Simulation summary

| Compound | Space group | Theory | Exfoliation energy [meV/Å^2] |
|---|---|---|---|
| ReSeS | No. 15 | vdW-DF-cx | 20.2 |